[DFT (PBEsol)] L12 Fe3Ge, Ge-site Cd, substitution level 1/8: electronic density of states near the Fermi level (within about 0.4 eV) = 0.806 states/eV per atom, spin polarisation in the vicinity of the Fermi level = -49.65 %, cell spin magnetic moment = 51.94 μB, maximum site-projected spin moment = 2.244 μB
[BEEF-vdW] Ba2WInO6 (Fm-3m), neutral H interstitial, 30-atom cell, from the pure elements (remark: doubtful: it includes the strain energy of another functional's geometry): formation energy = 2.13 eV
[DFT (PBEsol)] (100) LaCuIrGe2 surface (#119), 8.3 Å thick: electronic density of states near the Fermi level (within about 0.2 eV) = 0.608 states/eV per atom
[DFT (r2SCAN)] Pb2InGa3O8 (#166): V/N = 13.2 Å^3/atom
[DFT (PBEsol)] Au2Sn3 (R-3c), (10-11) surface, 11.7 Å film: electronic density of states near the Fermi level (within about 0.2 eV) = 0.461 states/eV per atom
[r²SCAN+SOC] VPt3Zn2 (P4/mmm), (110) surface, 7.8 Å film: theoretical band gap = 0.00 eV
[DFT (PBEsol)] MnAgIn2Se4 (#121), Se-site P, substitution level 1/16: electronic density of states near the Fermi level (within about 0.4 eV) = 0.293 states/eV per atom, spin polarisation in the vicinity of the Fermi level = -57.17 %, cell spin magnetic moment = 17.77 μB, maximum site-projected spin moment = 3.995 μB
[DFT (PBEsol)] silica (#12), O-site C (site 8 of 8), substitution level 1/24 (remark: doubtful): theoretical largest eigenvalue gap in the neighborhood of the Fermi level = 2.262 eV; vs observed: undoped SiO2 (quartz, P3121): band gap 9.0 eV (approximate)
[hybrid DFT (HSE06)] YWN3 (#11), Y-site Sr, substitution level 1/8: theoretical energy of the lowest unoccupied state relative to the highest occupied state = 0.000 eV
[SevenNet-l3i5 (machine-learned potential)] arsenopyrite-type iridium pernitride: V/N = 9.4 Å^3/atom
[DFT (r2SCAN)] Si3Ge2Sn (Cm), P substituting for Ge (next to 1 Ge, 1 Si and 2 Sn), 1 in 12: a = 13.34 Å, unit-cell edge length b = 4.004 Å, length of lattice vector c = 5.712 Å, average bond length at the dopant site (4 nearest neighbors) = 2.484 Å, relative change in volume per atom = -0.723 %
[DFT (PBEsol)] (11-20) LaIrAl2 surface (#160), 10.9 Å thick: electronic density of states near the Fermi level (within about 0.2 eV) = 0.573 states/eV per atom
[hybrid DFT (HSE06)] Ag3PdAu2Sn8 (#6): electronic density of states near the Fermi level (within about 0.4 eV) = 0.340 states/eV per atom
[hybrid DFT (HSE06)] arsenic triselenide, Se-site S (3-fold site) in a sheet, substitution level 1/27: electron affinity χ = 4.48 eV
[HSE06+D3(BJ)] BiAs3S6 (#11), S-site Te (site 1 of 6), substitution level 1/24 (remark: doubtful: it includes the strain energy of another functional's geometry): substitutional energy = 0.26 eV
[DFT (r2SCAN)] (010) HfNb2MoC4 surface (#12), 6.3 Å thick: surface energy per unit area = 3.05 J/m2
[DFT (PBEsol)] aluminum vanadate (#12): Debye temperature Θ_D from the average sound velocity = 720.0 K
[DFT (PBEsol)] (001) ZrTa5Ru6 surface (#10), 6.8 Å thick: surface energy per unit area = 2.48 J/m2
[LAK] HfZr2PtAu2Al3 (#38) (remark: doubtful: it includes the strain energy of another functional's geometry): ΔH_f = -0.83 eV per atom
[DFT (r2SCAN)] B4PAsSb2 (I-42m), neutral Sb-on-As antisite, 32-atom cell: theoretical largest eigenvalue gap in the neighborhood of the Fermi level = 0.823 eV, theoretical energy of the lowest unoccupied state relative to the highest occupied state = 0.823 eV
[PET-OMat-S (machine-learned potential)] MnAg8 (#139): elastic stiffness constant C44 = 37.53 GPa, maximum zone-centre vibrational frequency of the computational cell = 152.8 cm^-1, Poisson's ratio from the Hill-averaged bulk and shear moduli = 0.374, longitudinal acoustic velocity (polycrystalline average) = 3.451 km/s, polycrystalline shear wave velocity = 1.550 km/s, Debye temperature Θ_D from the average sound velocity = 200.2 K
[DFT (r2SCAN)] (110) Zr2Ni2In surface (#65), 7.5 Å thick: surface energy per unit area = 2.03 J/m2
[DFT (r2SCAN)] In2Ga5P3Sb4 (P1), Zn substituting for Ga (site 3 of 5), 1 in 15: a = 4.208 Å, unit-cell edge length b = 4.208 Å, length of lattice vector c = 24.36 Å, average bond length at the dopant site (4 nearest neighbors) = 2.581 Å, relative change in volume per atom = -0.453 %
[DFT (r2SCAN)] (001) La4Zn2O surface (#139), 14.6 Å thick: surface energy per unit area = 0.77 J/m2
[r²SCAN+D3(BJ)] strontium metasilicate (#221), Sr-site Ta, substitution level 1/7 (remark: doubtful: the moment doesn't fit the electron count, so bands are partly filled on this k-mesh): cell spin magnetic moment = 1.816 μB, maximum site-projected spin moment = 1.220 μB
[r²SCAN+D3(BJ)] Hf5S5Se3Te2 (#8), 2D sheet, 1L: theoretical band gap = 0.42 eV
[DFT (PBEsol)] AuCu2Sn (Amm2): ΔH_f = -0.02 eV per atom
[MACE-MPA-0 (machine-learned potential)] Pt6In8Si (#148): V/N = 20.0 Å^3/atom
[DFT (r2SCAN)] (11-20) La5As4Bi surface (#166), 4.4 Å thick: theoretical band gap = 1.17 eV
[WC] zinc orthotitanate (#227), Zn-site Al, substitution level 1/8: cell spin magnetic moment = 1 μB, maximum site-projected spin moment = 0.384 μB
[DFT (r2SCAN)] (010) ordered Rb0.6Li0.4I surface (#71), 12.2 Å thick: ionization potential = 5.61 eV
[DFT (r2SCAN)] Mg2LaZn3 (P6/mmm), Cd substituting for Mg, 1 in 12: substitutional energy = -0.14 eV